Calculated properties

crystal  functional  Δ_SO (r2SCAN+SOC) [eV]  valence-band-edge spin splitting calculated with r²SCAN [meV]  r²SCAN spin-splitting energy ΔE at the CBM [meV]  α_R (CBM, r2SCAN) [eV Å]  single-axis share of the spin texture at the conduction band minimum in r²SCAN [%]
sulvanite-type copper tantalum telluride  r2SCAN with spin-orbit coupling  0.261  1  49  0.50  50